DFT results

| Compound | System | Theory | Remark | Harmonic frequency ω [cm-1] |
|---|---|---|---|---|
| α-cristobalite SiO2(101) with 4.9 single silanols per nm² | band of the O-C stretch of CH3 bonded to O (the lower in wavenumber of 2 such; one mode per cell) at the reacting site after the step O-Hf(OMe)3* → O-HfH(OMe)2* + H2C=O (earlier: Hf(OMe)4 monomer binds at O-H and loses OMe as MeOH), 1.6 nm² cell | rev-vdW-DF2 | such values missed their lab check in r2SCAN+rVV10; the product may have lower forms | 1022 |